Computed values

Within HSE, a 2D sheet of Tl₂ReBr₆ (space group C2/m, #12) (2 layers) (remark: not the ground state) is found to have an ionization energy of 6.60 eV.